Computed values

According to HSE06 (partly with r2SCAN force constants) + T-matrix and Boltzmann transport, a Mn(Si) center in 4H-SiC (4H, site Si_k, q = -2, 2S = 5, n_def = 1 × 10²⁰ cm⁻³, no phonon-carrier scattering) (remark: the same calculation in r2SCAN missed its lab check on dopants that give free carriers; leaves out scattering by the defect's spin or reorientation) has a mean inverse phonon lifetime at 2 THz from the defect mass difference alone of 0.070 ns⁻¹, a mean inverse phonon lifetime at 3 THz from the defect mass difference alone of 0.41 ns⁻¹, a mean inverse phonon lifetime at 4 THz from the defect mass difference alone of 1.6 ns⁻¹, a mean inverse phonon lifetime at 6 THz from the defect mass difference alone of 18 ns⁻¹, a mean inverse phonon lifetime at 8 THz from the defect mass difference alone of 97 ns⁻¹ and a mean inverse phonon lifetime at 12 THz from the defect mass difference alone of 42 ns⁻¹.
According to rev-vdW-DF2 on r2SCAN+rVV10 geometries, one H2O molecule in a-SiO2 (normal density, bond-switching model) (in the limiting constriction of one cell, whose centre lies 2.47 Å from the nearest atom of the undistorted network, shortest contact 1.75 Å for H···O) (remark: not checked against measurements; the glass is a bond-switching model; a lower path may be missing) has an energy barrier for permeation from the gas phase to the highest saddle point on the most favourable path through the glass of 0.03 eV and a percolation barrier for diffusion through the glass, measured from the deepest site of 0.44 eV.
At the rev-vdW-DF2//r2SCAN+rVV10 level, the etch step (*N)3Si(NH2) + H2O(g) → (*N)3Si(OH) + NH3(g) (H2O replacing NH2) on β-Si3N4(10-10) with 4.5 NH2 and 4.5 NH per nm² (1.32 nm² cell) (remark: not checked against measurements) shows a reactant adsorption energy (negative if bound) of -0.56 eV, a reaction energy ΔE_r (free reactants → free products) of -0.61 eV, an energy of reaction for the most favourable site examined, with reactants and products at infinite separation of -0.74 eV, a reaction energy from separated reactants to adsorbed products of -1.01 eV and a desorption energy of the gas-phase product of 0.40 eV.
According to r2SCAN, an In atom (bonded to 6 O at 2.10 to 2.40 Å) in amorphous-phase InGaZnO4 (quenched structure 5, no defects) (remark: such values missed their lab check, which had only other elements; a learned potential made the glass) has a ¹¹⁵In NQCC (C_Q) of -231 MHz and an asymmetry parameter of the nuclear quadrupole interaction of 0.43.
According to PBE0-D3(BJ)//ωB97X-D3(BJ), the reactant complex of the gas-phase abstraction HfI4 + CH3 → HfI3 + CH3I (doublet) (remark: not checked against measurements; strong spin-orbit coupling is left out) has a ΔH(298 K) relative to separated reactants of -17.5 kJ/mol.
At the r2SCAN molecular dynamics level, one impact of a neutral 50 eV Ar atom on Si(100)-(2×1), with one Cl on each dimer atom (incident at 55° from the normal, on a line that passes 1.76 Å from Cl 1.9 Å above the top and 0.50 Å from Cl 1.9 Å above the top, slab at 0 K, depths below the host's highest atom, negative above it) (remark: one trajectory, not a mean) shows a rise in potential energy 26.6 fs into the simulation of 2.88 eV, a rise in potential energy 31.1 fs into the simulation of 7.90 eV, a rise in potential energy 37.6 fs into the simulation of 21.65 eV, a rise in potential energy 66.6 fs into the simulation of 7.99 eV, a rise in potential energy 99.3 fs into the simulation of 16.48 eV and a rise in potential energy 121.6 fs into the simulation of 22.02 eV.
According to rev-vdW-DF2, the reaction Ru(cyclo[C(C(CH3)2)CHCHC(CH3)CHCH])* → Ru* + cyclo[C(C(CH3)2)CHCHC(CH3)CHCH]* on Ru(0001) (remark: this method puts whole depositions too far uphill) has an energy of reaction with all species adsorbed separately of -0.47 eV.
According to harmonic transition-state theory on RPBE//rev-vdW-DF2, the reaction ZrBr3* → ZrBr2* + Br* on Si-terminated ZrSi2(021) (axes c < a < b) has a log10(k_f/s⁻¹) at 200 °C of 5.6, a log10(k_f/s⁻¹) at 300 °C of 6.9, a log10(k_f/s⁻¹) at 400 °C of 7.7 and a lg(k_rev/s⁻¹) at 300 °C, site-normalised, unit coverages of 4.6.
At the r2SCAN+rVV10 level, the reaction Al-O + H2O → Al-OH + H-O of one molecule with one Al-O bond in vitreous Al3O3N (at one 1.72 Å bond picked as typical, with the attacked Al bonded to 3 O and 1 N, and the leaving O to 3 Al at angles of 109° and 144° to the bond, in the product) (remark: a learned potential made the glass; other bonds change too; the attacked bond doesn't fully break) shows a leaving-group distance d(Al–O_lg) at the attacked Al of 1.87 angstrom, an Al···O separation of the attacked centre and the guest molecule's O of 1.84 angstrom, an O–H distance (O from the molecule, H the transferred atom) of 1.83 angstrom and an internuclear distance r from the migrating H to the leaving-group O of 0.98 angstrom.
At the HSE06 on r2SCAN geometries level, an O atom (neighbours Ga at 1.92 Å (which has 4 O), Zn at 1.97 Å (4 O), Zn at 1.99 Å (4 O), Zn at 2.05 Å (4 O); 2.48 Å from the defect) at an O vacancy (charge +2; the missing O was bonded to 1 In and 3 Zn; nearest metals Zn at 2.0 Å, Zn at 2.0 Å, Zn at 2.3 Å, In at 2.4 Å and In at 3.3 Å) in a-In–Ga–Zn–O with cation ratio In:Ga:Zn = 1:1:2 (remark: such values missed their lab check; a learned potential made the glass; includes a lasting rearrangement of the glass) shows a ¹⁷O NMR quadrupolar coupling parameter C_Q of 2.13 MHz and an asymmetry parameter of the nuclear quadrupole interaction of 0.86.
At the PBE0-D3(BJ)//ωB97X-D3(BJ) level, e + AlH2(SiH3) → H + AlH(SiH3)+ + 2e (dissociative ionization, gas phase) (remark: not checked against measurements) shows a thermochemical onset at 0 K of 10.00 eV.
At the PBEsol level, randomly distributed C_N substitutional defects in Ta2N (P-3m1, #164) (N-site fraction 9%, overall site fraction 3.0/100) shows a r.m.s. atomic displacement √⟨u²⟩ relative to the lattice sites of 0.01 angstrom and a largest principal strain against the perfect crystal at equal volume (in any cell, uncertain by up to 2 points) of 0.2 %.